Within r²SCAN+rVV10, the reaction SbH3(g) → SbH2* + H* (dissociative adsorption) at two neighbouring atoms of a step's edge (bare Si and bare Si) on otherwise H-passivated Si(001)-2×1 surface with non-rebonded SB steps (in-plane supercell area 4.73 nm²) (remark: a structure isn't fully relaxed; its electronic state is in doubt) is found to have a zero-point vibrational contribution to ΔE_ads in the pre-reaction state of 0.03 eV.